Ca5MnBr12 [No. 12]; r2SCAN+U+rVV10; Mn 3d PDOS per atom integrated over occupied states: 5.2; DOS-weighted average of E − E_VBM over occupied Mn 3d states: -2.97 eV; Br 4p PDOS per atom integrated over occupied states: 5.7; DOS-weighted average of E − E_VBM over occupied Br 4p states: -1.58 eV
CrTaO4 [No. 14]; r2SCAN+U; Cr 3d PDOS per atom integrated over occupied states: 4.0; DOS-weighted average of E − E_VBM over occupied Cr 3d states: -2.40 eV; Ta 5d PDOS per atom integrated over occupied states: 2.3; DOS-weighted average of E − E_VBM over occupied Ta 5d states: -5.09 eV; O 2p PDOS per atom integrated over occupied states: 4.9; DOS-weighted average of E − E_VBM over occupied O 2p states: -3.70 eV